At the HSE06 level, InSb$_2$S$_4$I (space group C2/m) shows a calculated bandgap energy of 1.43 eV.
At the r²SCAN level, the (010) surface of Cu2CdGeTeSe3 (space group Cm) (remark: on (010), next to Cu) shows a H$_2$ dissociation barrier relative to the adsorbed molecule at the r2SCAN level of 0.71 eV and a r²SCAN transition state energy for dissociative chemisorption of H$_2$ of 0.63 eV.
At the r²SCAN level, Zr$_7$Pt$_3$ (space group P6$_3$mc) shows a G-modulus of 35 GPa and an E of 95 GPa.
According to the study of a defect (r2SCAN, against HSE06's band edges), the F$_{\mathrm{i}}$ defect in Zr$_3$TiO$_8$ (space group I-42m) has an E$_{form}$ (mid-gap Fermi level, growth conditions favoring the defect) of 1.53 eV and a ΔE$_f$ of the interstitial (E$_F$ at mid-gap, μ of the pure element) of -1.27 eV.
At the r²SCAN level, Tb5NiPb3 (space group P63/mcm) shows a crystallographic density D$_x$ of 10.04 g/cc, an energy relative to competing phases of 18 meV atom⁻¹ and a DOS at the Fermi level of 0.78 per eV per atom.
According to r2SCAN+U, BaMn(AsO$_4$)$_2$ (space group C2/m) has a G-modulus of 45 GPa and an E of 109 GPa.
According to r2SCAN+rVV10, NaCaBr3 (space group R-3) has a bulk modulus of 24 GPa.
At the r2SCAN+D4 level, IrPt (space group R-3m) shows a net magnetic moment μ of 0.00 μB per atom.